DFT results

When CsInMo2O8 in P-3m1 (+2.4% uniaxial strain along [11-20]) is calculated with HSE06, the average transverse strain is -0.803 %.

When tetragonal Ba4Zr3S10 in I4/mmm (+1.5% uniaxial deformation along [110]) is calculated with HSE06, the average transverse strain is -0.428 %.

When HfNbS3Te in P3m1 (-1.5% uniaxial strain along [1-100]) is calculated with r2SCAN+rVV10, the average transverse strain is 0.343 %.

When trigonal HfTi3Si2C6 in P3m1 (+2.4% uniaxial deformation along [11-20]) is calculated with PBEsol, the average transverse strain is -0.740 %.

When hexagonal Ti2Se3Te in P-6m2 (-2.4% uniaxial deformation along [0001]) is calculated with r2SCAN+D3(BJ), the average transverse strain is 0.293 %.

We ran r2SCAN on trigonal TiNb3CN3 in P3m1 (-3.6% uniaxial deformation along [11-20]) and found that its average transverse strain is 1.060 %.

We ran HSE06 on tetragonal Pb4SnS3Se2 in I4/mmm (+2% uniaxial deformation along [110]) and found that its average transverse strain is -0.191 %.

When γ-GaSe in R3m (+0.8% uniaxial strain along [1-100]) is calculated with HSE06+D3, the average transverse strain is -0.225 %.

When hexagonal Al4SiC4 (-2% uniaxial deformation along [0001]) is calculated with HSE06, the average transverse strain is 0.227 %.

When trigonal Cd3SSe2 in P3m1 (+2.4% uniaxial deformation along [0001]) is calculated with r2SCAN, the average transverse strain is -0.758 %.

We ran r2SCAN on tetragonal Ti4VGe3 in I4/mcm (-2.4% uniaxial deformation along [110]) and found that its average transverse strain is 0.531 %.

When TiZrCN in R3m (-1.6% uniaxial strain along [1-100]) is calculated with r2SCAN, the average transverse strain is 0.352 %.

We ran PBEsol on tetragonal Co4Ni4N in I4/mmm (+1.2% uniaxial deformation along [001]) and found that its average transverse strain is -0.356 %.

We ran r2SCAN on rhombohedral In5N4P in R3m (+2% uniaxial deformation along [11-20]) and found that its average transverse strain is -0.650 %.

When Co6SiSb in P4/mmm (-1.5% uniaxial strain along [001]) is calculated with PBEsol, the average transverse strain is 0.591 %.

We ran r2SCAN on tetragonal Ca3YPt4 in I4/mmm (-0.75% uniaxial deformation along [001]) and found that its average transverse strain is 0.250 %.

We ran r2SCAN on Ir4Rh5Ni in P4/mmm (-0.5% uniaxial strain along [001]) and found that its average transverse strain is 0.154 %.

When rhombohedral TiWCo9Cu in R3m (+0.75% uniaxial deformation along [1-100]) is calculated with PBEsol, the average transverse strain is -0.229 %.

When trigonal Ga4NP3 in P3m1 (+2% uniaxial deformation along [1-100]) is calculated with r2SCAN, the average transverse strain is -0.485 %.

When rhombohedral TiVMo2O6 in R3 (+1% uniaxial deformation along [0001]) is calculated with r2SCAN, the average transverse strain is -0.492 %.

When rhombohedral Y3ScO6 in R-3 (+1.5% uniaxial deformation along [0001]) is calculated with HSE06, the average transverse strain is -0.476 %.

When tetragonal Y3PdZn2 in P4/mmm (+2.4% uniaxial deformation along [001]) is calculated with r2SCAN, the average transverse strain is -0.711 %.

We ran r2SCAN on Ti6ZnSn in P4/mmm (-2% uniaxial strain along [001]) and found that its average transverse strain is 0.824 %.

We ran PBEsol on MnSn2 in I4/mcm (+2.4% uniaxial strain along [001]) and found that its average transverse strain is -0.488 %.